According to r2SCAN, LaRhIr2 (space group R-3m) has a real part of the relative permittivity at 633 nm of -6.1 and an imaginary dielectric function ε2(633 nm) of 36.
At the r2SCAN level, YMg2Ga6 (space group P6/mmm) shows a real part of the relative permittivity at 633 nm of -13 and an imaginary dielectric function ε2(633 nm) of 30.
According to r²SCAN+rVV10, CdBiSb (space group C2/m, no. 12) has a real part of the relative permittivity at 633 nm of -25 and an imaginary dielectric function ε2(633 nm) of 17.
According to r2SCAN, C15 ScAl2 (space group Fd-3m) has a real part of the relative permittivity at 633 nm of -3.4 and an imaginary dielectric function ε2(633 nm) of 41.
At the r2SCAN level, MgPd5Pt2 (space group Pbam, no. 55) shows a real part of the relative permittivity at 633 nm of -15 and an imaginary dielectric function ε2(633 nm) of 21.
According to r2SCAN, ScPt2Si2 (space group C2/m, no. 12) has a real part of the relative permittivity at 633 nm of 0.48 and an imaginary dielectric function ε2(633 nm) of 15.
According to r2SCAN, MgPdRh2O6 (space group Cmmm, no. 65) has a real part of the relative permittivity at 633 nm of 7.7 and an imaginary dielectric function ε2(633 nm) of 2.8.
According to r2SCAN, Ca2Au4ZnGe3 (space group P-4m2, no. 115) has a real part of the relative permittivity at 633 nm of -2.2 and an imaginary dielectric function ε2(633 nm) of 13.